Simulation summary

At the rev-vdW-DF2 level, Rh(hfac)(CO)2 adsorbed on Rh(111) (hfac: hexafluoroacetylacetonate) shows a shortest bond from adsorbate Rh to surface Rh of 2.49 Å, a shortest bond from adsorbate C to surface Rh of 1.97 Å, a shortest bond from adsorbate O to surface Rh of 2.34 Å, a longest Rh-C bond length within the adsorbate of 2.03 Å, a longest C-O bond length within the adsorbate of 1.35 Å and a longest Rh-O bond length within the adsorbate of 2.16 Å.